Simulation summary

formula  space group  system  method  result
Eu4MgSi2N6  Fddd  -  PBE+U  volume 15.5 Å³/atom
B1 NaCl  -  uniaxial strain ε = -1% along [001]  PET-MAD-S 1.6 (machine-learned potential)  softest optical mode frequency at q = 0 (negative if unstable) 170.1 cm-1